[MACE-MPA-0 (machine-learned potential)] Ge₂Te₂S [Cmc2₁], (100) facet, 3.8 Å thin film: surface energy γ = 0.2 J/m^2
[PET-OMat-S (machine-learned potential)] TiNbAl6 [C2/m], (010) surface, 7.6 Å film: surface energy γ = 1.8 J/m^2
[r²SCAN] HfAgCuIn [F-43m], (110) surface, 13.8 Å film (remark: doubtful: the cells may differ in a second way, such as a distortion that only some of them made, so their differences needn't come from the stated change): surface energy γ = 1.3 J/m^2
[EAM (force field)] CoPt [P3̄m1], (101̄0) facet, 9.2 Å thin film: surface energy γ = 2.1 J/m^2